Formula & Symmetry & Case & Method & Remark & Result \\
\hline
B-ditantalum pentoxide & - & Pd interstitial ($\mathrm{Pd_{i}}$) & DFT-HSE06 & - & nearest-neighbour Pd–O distance, charge state +4 1.92 Å; nearest-neighbour Pd–O distance, charge state +3 1.96 Å; nearest-neighbour Pd–O distance, charge state +2 2.10 Å; nearest-neighbour Pd–O distance, charge state +1 2.04 Å; nearest-neighbour Pd–O distance, charge state 0 1.98 Å \\
amorphous phase of In-Ga-Zn-O with 2:1:2 cation stoichiometry & - & In atom (bonded to 6 O; 3.65 Å from the defect) at interstitial H (charge -1; as a hydroxyl; nearest metals In at 2.6 Å, In at 2.6 Å, Zn at 2.7 Å, Zn at 2.8 Å and Zn at 3.0 Å) & LAK on r²SCAN geometries & such values missed their lab check, which had only other elements; a learned potential made the glass; it may ionize in a larger cell; metals trap two of the electrons, and in HSE06 such forms are almost never as stable as charge +1; includes a lasting rearrangement of the glass; the sign means little, as η is near 1 & ¹¹⁵In quadrupolar coupling constant C_Q -179 MHz \\
the reaction CuI* → Cu* + I* on Al-terminated θ-CuAl2(001) precovered with 10.9 Al per nm² & - & 1.46 nm² cell & harmonic transition-state theory on rev-vdW-DF2 & this method missed its lab check on clean surfaces' barriers; an adsorbed state may be short-lived; it may split as it lands; the saddle has no imaginary mode on a rigid slab & log10 of the forward rate constant in s⁻¹ at 200 °C 10.5; log10 of the forward rate constant in s⁻¹ at 300 °C 10.8; log10 of the forward rate constant in s⁻¹ at 400 °C 11.1 \\
cubic RhAl (rhodium aluminide) & Pm$\bar{3}$m & slip by 1/2[1-11] on (110), under 2% compressive biaxial strain in the plane & LDA on r²SCAN geometries & not checked against measurements; the energy rises all the way to the end & γ$_{us}$ (normal relaxation only) 1187 mJ/m² \\
CH3CH2NHCH3 adsorbed on Ru(0001) & - & - & rev-vdW-DF2 & this method missed its lab check on binding energies & harmonic ΔG$_{ads}$ at 200 °C, 10 Pa -0.10 eV; harmonic ΔG$_{ads}$ at 300 °C, 10 Pa 0.17 eV; harmonic ΔG$_{ads}$ at 400 °C, 10 Pa 0.43 eV \\
cubic gallium monoarsenide & - & Pt at the Ga position ($\mathrm{Pt_{Ga}}$), net spin 1 μB at charge 0 and 0 μB at charge -1 & DFT-HSE06 & the spin is unsure; a lower electronic state was found; from an extrapolated curve; such barriers missed their lab check, and real ones can be far lower & classical h⁺ capture barrier (CCD curve crossing, q$_{initial}$ = -1) 0.34 eV \\
Hf$_{0.5}$Zr$_{0.5}$O$_{2}$:Sc (6.25 cat%) in the monoclinic P21/c phase with compensating V_O on 1.56% of sites & - & clamped to the polar phase's (001) plane at +1% biaxial strain, in its own lowest orientation, one quasi-random Hf15Zr15Sc2O63 cell & DFT (LDA) & not checked against measurements & computed band-gap energy (counting any defect levels) 3.48 eV \\
gaseous Pt(OH)⁻ & - & singlet, anion of: hydroxoplatinum & ωB97X-D3(BJ) & - & zero-point vibrational energy 0.328 eV \\
Ta(NMe2)5 adsorbed on hydroxylated α-Al2O3(0001), with 15.3 bridging OH per nm² & - & coverage 0.73 per nm², intact & r²SCAN+rVV10 & - & minimum non-bonding H···H separation, adsorbate to surface 2.01 Å \\
sublimation Ga2(OSiMe3)2Cl4(s) → Ga2(OSiMe3)2Cl4(g) & - & molecular crystal, space group P21/c, 2 formula units per primitive cell, hypothetical packing copied from the Al analogue & rev-vdW-DF2 & this method missed its lab check on differences between like compounds; this functional's sublimation energies depend on the pseudopotentials & vibrationless sublimation energy Δ$_{sub}$E at 0 K 108.8 kJ/mol; subl. enthalpy (298 K) 104.2 kJ/mol; intermolecular cohesive energy (molecules fixed in their crystal conformation) 111.3 kJ/mol; ΔE$_{relax}$ (isolated molecule, crystal geometry → optimized geometry) -2.5 kJ/mol \\
180° DW on (31$\bar{4}$0) in wurtzite-type GaN & - & an IDB* with a kink every 3½ cells, whose step moves those kinks, at +4% biaxial strain across the polar axis & r²SCAN+rVV10 & not checked against measurements; small changes of the gap are unreliable & computed band-gap energy (of a single domain, on the supercell's k-mesh) 1.83 eV; computed band-gap energy (with the walls, on the supercell's k-mesh) 1.81 eV; VBM position relative to the single-domain VBM 0.03 eV; conduction band edge relative to a single domain's 0.00 eV \\
IrAl (CsCl prototype), Σ5 (310)[001] symmetric tilt GB, Mn on Ir site & - & most stable site, one solute atom per 0.85 nm² & DFT-r2SCAN & - & closest Mn-Ir separation at the solute atom 2.46 Å; closest Mn-Al separation at the solute atom 2.63 Å; Mn solute charge from Bader analysis 0.49 e; Hirshfeld magnetic moment of the Mn solute 3.64 Bohr magnetons; V$_{Voronoi}$ of the Mn solute 15.3 Å3 \\